CoSi2(111) slab with one Nb atom substituted at the Co site 0.7 Å below its Si-terminated surface by rev-vdW-DF2 => Nb height above the topmost atoms of the clean surface -0.24 Å, distance of Nb from the ideal lattice position 0.44 Å, nearest Nb–Si separation 2.59 Å, AIM atomic charge q_Nb 0.82 e, maximum host-atom displacement 0.59 Å